Computed values

When AuCuGa2Te2Se2 (space group C2, #5) is calculated with DFT-HSE06, the ΔE_mix vs. I-42m AuCuGa2Te4 and I-42m AuCuGa2Se4 is 10.74 meV atom⁻¹.

We ran DFT-HSE06 on AuCuGa2Te3Se (space group Cm, #8) and found that its ΔE_mix vs. I-42m AuCuGa2Te4 and I-42m AuCuGa2Se4 is 10.79 meV atom⁻¹.